formula  symmetry  method  result
ScHfWO6  P4_2nm  r²SCAN+U  Hf quadrupolar coupling magnitude 1710 MHz; highest Hf NQR frequency 362 MHz; EFG tensor eigenvalue Vzz for W -11.7 ×10²¹ V/m²; ηQ(W) 0.70
Ba3CoRu2O9  Cmcm  r²SCAN+U  Ru quadrupolar coupling magnitude 10.1 MHz; highest Ru NQR frequency 2.97 MHz
Li2Sc2Au2InAl  P-4m2  r2SCAN  In quadrupolar coupling magnitude 4.60 MHz; highest In NQR frequency 0.767 MHz; EFG tensor eigenvalue Vzz for Al 0.011 ×10²¹ V/m²; ηQ(Al) 0.00; Al quadrupolar coupling magnitude 0.040 MHz; highest Al NQR frequency 0.012 MHz
Ti2Ni2Sn  Cmmm  r2SCAN  Ni quadrupolar coupling magnitude 24.8 MHz; highest Ni NQR frequency 12.8 MHz; EFG tensor eigenvalue Vzz for Sn -17.3 ×10²¹ V/m²; ηQ(Sn) 0.63
BaCoGe  P4/nmm  r²SCAN+rVV10  Co quadrupolar coupling magnitude 12.5 MHz; highest Co NQR frequency 2.60 MHz; EFG tensor eigenvalue Vzz for Ge 4.52 ×10²¹ V/m²; ηQ(Ge) 0.32; Ge quadrupolar coupling magnitude 21.4 MHz; highest Ge NQR frequency 3.54 MHz
BaNbF6  P-1  r2SCAN  Nb quadrupolar coupling magnitude 78.3 MHz; highest Nb NQR frequency 12.7 MHz
MnZnSn4  I4/mcm  r2SCAN  Zn quadrupolar coupling magnitude 10.7 MHz; highest Zn NQR frequency 3.21 MHz; EFG tensor eigenvalue Vzz for Sn 7.97 ×10²¹ V/m²; ηQ(Sn) 0.83
MgCoBr4  C2/m  r²SCAN+U+rVV10  Co quadrupolar coupling magnitude 84.2 MHz; highest Co NQR frequency 18.0 MHz
Y2FeIn3  P6_3/mmc  r2SCAN  In quadrupolar coupling magnitude 231 MHz; highest In NQR frequency 37.6 MHz
HfRuGa5  P4/mmm  r2SCAN  Ru quadrupolar coupling magnitude 16.2 MHz; highest Ru NQR frequency 4.85 MHz
La2GeS  R-3m  r²SCAN+rVV10  Ge quadrupolar coupling magnitude 1.04 MHz; highest Ge NQR frequency 0.173 MHz; EFG tensor eigenvalue Vzz for S -1.49 ×10²¹ V/m²; ηQ(S) 0.00; S quadrupolar coupling magnitude 2.49 MHz; highest S NQR frequency 1.25 MHz
Rb4AsH  C2/c  r²SCAN+rVV10  H quadrupolar coupling magnitude 0.0011 MHz; highest H NQR frequency 0.001 MHz
La4GeSb2  I-42d  r²SCAN+rVV10  Ge quadrupolar coupling magnitude 25.6 MHz; highest Ge NQR frequency 4.27 MHz; EFG tensor eigenvalue Vzz for Sb 6.48 ×10²¹ V/m²; ηQ(Sb) 0.91; Sb quadrupolar coupling magnitude 85.0 MHz; highest Sb NQR frequency 22.8 MHz
Ba2CaPt4Sb3  P-4m2  r²SCAN+rVV10  Ca quadrupolar coupling magnitude 3.48 MHz; highest Ca NQR frequency 0.745 MHz
CaScAu4Zn2  R-3m  r2SCAN  Sc quadrupolar coupling magnitude 3.04 MHz; highest Sc NQR frequency 0.652 MHz; EFG tensor eigenvalue Vzz for Zn 4.64 ×10²¹ V/m²; ηQ(Zn) 0.00; Zn quadrupolar coupling magnitude 13.7 MHz; highest Zn NQR frequency 4.11 MHz
Hf3Zr3ZnSb2  P-62m  r2SCAN  Zr quadrupolar coupling magnitude 29.1 MHz; highest Zr NQR frequency 8.28 MHz; EFG tensor eigenvalue Vzz for Zn -4.69 ×10²¹ V/m²; ηQ(Zn) 0.00; Zn quadrupolar coupling magnitude 13.8 MHz; highest Zn NQR frequency 4.15 MHz
Li2MnRuO6  C2  r²SCAN+U  Ru quadrupolar coupling magnitude 124 MHz; highest Ru NQR frequency 37.3 MHz
YRh2Zn4  P42/mnm  r2SCAN  Zn quadrupolar coupling magnitude 15.4 MHz; highest Zn NQR frequency 4.43 MHz
ZnTa2O6  Imm2  r2SCAN  Ta quadrupolar coupling magnitude 807 MHz; highest Ta NQR frequency 163 MHz
Cd2Sn2Sb3As  C2  r²SCAN+rVV10  As quadrupolar coupling magnitude 110 MHz; highest As NQR frequency 59.6 MHz
SrLaCuGe3  Fmmm  r2SCAN  La quadrupolar coupling magnitude 5.83 MHz; highest La NQR frequency 1.15 MHz; EFG tensor eigenvalue Vzz for Cu 3.54 ×10²¹ V/m²; ηQ(Cu) 0.16; Cu quadrupolar coupling magnitude 18.9 MHz; highest Cu NQR frequency 9.47 MHz
ilmenite CdSnO3  -  r2SCAN  O quadrupolar coupling magnitude 3.57 MHz; highest O NQR frequency 1.02 MHz
C11H15ClN2O3S  P-1  r²SCAN+rVV10  Cl quadrupolar coupling magnitude 66.4 MHz; highest Cl NQR frequency 33.2 MHz
Zr2PtIn  P4/mmm  r2SCAN  In quadrupolar coupling magnitude 265 MHz; highest In NQR frequency 44.2 MHz